First-principles data

* orthorhombic MnIrGe (space group Pnma, No. 62): r2SCAN saturation magnetization 1.02 T, Fermi-level spin polarization 38 %
* KMgTiBr6 (space group Cc): r2SCAN+U+rVV10 saturation magnetization 0.041 T
* orthorhombic Cr2Pd3Pt3 (space group Pmmm, No. 47): r2SCAN (ρλ)_max (worst transport axis) 8.47 ×10⁻¹⁶ Ω m²
* Mg2CuAg5 (space group Pbam): r2SCAN magnitude of e²qQ/h at the Cu site 7.32 MHz, highest ν_NQR(Cu) 3.73 MHz
* Ti3VFe8 (space group R3m): r2SCAN saturation magnetization 0.92 T, Fermi-level spin polarization -23 %
* orthorhombic Y5Ir2In4 (space group Pbam, No. 55): r2SCAN (remark: metallic, and in good metals electrons carry most of the heat) Pugh's ductility index (B/G) 1.90, vl 4.03 km s⁻¹, transverse sound velocity 2.24 km s⁻¹, average sound speed v_avg 2.50 km s⁻¹, Debye temp. 257 K, minimum lattice thermal conductivity κ_min 0.57 W/mK
* cubic Co4SnSe8 (space group F-43m, No. 216): r2SCAN effective mass of electrons 0.30 m₀
* orthorhombic ZnMnSnS4 (space group Imma, No. 74): r2SCAN average atomic basin volume of zinc from Bader analysis 14.0 Å^3, average atomic basin volume of manganese from Bader analysis 11.1 Å^3, average atomic basin volume of tin from Bader analysis 14.6 Å^3, average atomic basin volume of sulfur from Bader analysis 25.9 Å^3
* monoclinic NaBe2F5 (space group C2, No. 5): HSE06 computed smallest direct band-gap energy Eg,dir 9.17 eV, computed fundamental gap including spin–orbit effects 9.12 eV
* CaO (space group Cmcm): r2SCAN E(VB) − E(VB−1) 0.09 eV
* orthorhombic NbCo5 (space group Cmmm, No. 65): r2SCAN ε″ (interband, 3 eV) 27, ε″ (interband, 5 eV) 7.9
* hexagonal Ca2Pd (space group P-62m, No. 189): r2SCAN atomic volume 26.9 A^3/atom